| Crystal | Symmetry | Method | Formation energy [eV/atom] |
|---|---|---|---|
| RhLi2Cs2O4 | No. 71 | r2SCAN | -1.4 |
| TiCrO4 | No. 14 | r2SCAN+U | -2.6 |
| ordered Cs0.5Na0.5Br | No. 129 | r2SCAN+rVV10 | -1.9 |
| C6H14N4O4S | No. 15 | r2SCAN+rVV10 | -0.4 |